r²SCAN run on an extra Ca atom in amorphous Ta3N5, charge +2, mean over cells' lowest sites (remark: a learned potential made the glass) finished: Bader charge of Ca = 1.57 e, net spin moment = 0.0 μB